Simulation summary

| Crystal | Space group | Case | Functional | Remark | Result |
|---|---|---|---|---|---|
| platinum | Fm-3m | (311)-oriented surface, 15.4 Å slab, with a stepped cut in a cell of 2.79 × 9.24 Å, for the Pt atom 1.84 Å below the outermost atom | DFT (r2SCAN) | a lower, probably false magnetic state was set aside | Bader effective charge Q -0.01 e; minimum Pt-Pt distance 2.666 Å |
| aluminum antimonide | - | O interstitial, neutral, 1e20 defects/cm³ | PBEsol (partly with r²SCAN force constants) + T-matrix and Boltzmann transport | the same calculation in r2SCAN missed its lab check; from a small supercell, whose images affect the defect strongly; rough, as an atom is too loosely held to be harmonic | κ$_{ph}$ at 300 K for a 20 nm phonon-boundary scattering length 3.92 W/m·K; κ$_{ph}$ at 300 K for a 100 nm phonon-boundary scattering length 7.93 W/m·K; κ$_{ph}$ at 300 K for a 1000 nm phonon-boundary scattering length 14.2 W/m·K |
| Al(C2H5)2(dmap) adsorbed on Al-terminated Ni2Al3(10-11) | - | dmap: 1-dimethylamino-2-propoxide | rev-vdW-DF2 | this method missed its lab check on binding energies | Gibbs adsorption energy within the harmonic approximation at 200 °C and 10 Pa -0.52 eV; Gibbs adsorption energy within the harmonic approximation at 300 °C and 10 Pa -0.23 eV; Gibbs adsorption energy within the harmonic approximation at 400 °C and 10 Pa 0.06 eV |
| amorphous mixed oxide of indium, gallium and zinc in the atomic proportions 1:4:1 | - | O atom (bonded to 1 In, 1 Ga and 1 Zn at 1.88 to 2.04 Å), defect-free, quenched sample 8 | LAK on r²SCAN geometries | such values missed their lab check; a learned potential made the glass | nuclear quadrupole coupling constant C_Q of ¹⁷O 5.00 MHz |